Calculated properties

compound & system & functional & remark & isotropic ⁶⁹Ga hyperfine coupling a [MHz] & axial ⁶⁹Ga hyperfine coupling b (A∥ = a + 2b) [MHz] \\
\hline
hexagonal gallium nitride & iron-arsenic pair ($\mathrm{Fe_{Ga}}$–$\mathrm{As_{N}}$), charge -1, spin 2, about C1 symmetry, nucleus: Ga with 4 N at 1.90 to 1.96 Å, 3.27 Å from the atom with the most spin & PBEsol on HSE06 geometries & the isotropic part lacks core polarization & 12.1 & 0.79 \\